orthorhombic ordered In0.5Ga0.375Al0.125N (Cmm2, no. 35), point defect As_N (next to 3 Ga and 1 In), on 1 of 16 sublattice sites by r2SCAN+D4 → substitution energy 2.23 eV
monoclinic ordered Hf0.75Zr0.25O2 (Pm, no. 6), point defect P_O (site 2 of 8), on 1 of 16 sublattice sites by r²SCAN (remark: doubtful) → substitution energy 8.35 eV
cubic ScN, point defect Pb_Sc, on 1 of 16 sublattice sites by LDA (remark: doubtful: it includes the strain energy of another functional's geometry) → substitution energy 7.21 eV
1T-PtTe2, point defect Ta_Pt, on 1 of 9 sublattice sites by WC (remark: doubtful: it includes the strain energy of another functional's geometry) → substitution energy 1.43 eV
hexagonal GaAg3Au3 (P6_3/m, no. 176), point defect Cd_Ga, on 1 of 4 sublattice sites by BEEF-vdW → substitution energy -0.17 eV
orthorhombic Al3Pd5 (Pbam, no. 55), point defect Sn_Al (8-fold site), on 1 of 12 sublattice sites by r²SCAN → substitution energy 1.55 eV
WMo3Se3Te5 (P3m1), Sb substituting for Se (site 2 of 3), 1 in 9 by rev-vdW-DF2 → substitution energy 1.50 eV
Ti3Pd5 (P4/mmm), Nb substituting for Pd (next to 9 Pd and 5 Ti), 1 in 20 by OFR2 (remark: doubtful: it includes the strain energy of another functional's geometry) → substitution energy 2.04 eV
hexagonal ordered ScTe0.5Se0.5 (P6_3/mmc, no. 194), point defect S_Te, on 1 of 8 sublattice sites by r2SCAN+SOC (remark: doubtful: it includes the strain energy of another functional's geometry) → substitution energy -0.97 eV
monoclinic Sn3PbS4 (Pm, no. 6), point defect Br_S (site 3 of 4), on 1 of 16 sublattice sites by PET-MAD-S 1.6 (machine-learned potential) (remark: doubtful: it includes the strain energy of another functional's geometry) → substitution energy -0.06 eV
SiO2 (I-42d), Pb substituting for Si, 1 in 16 by r²SCAN → substitution energy 7.76 eV
triclinic Al2Au5 (P-1, no. 2), point defect Sn_Al, on 1 of 8 sublattice sites by rMS-RPBEl (remark: doubtful: it includes the strain energy of another functional's geometry) → substitution energy 0.82 eV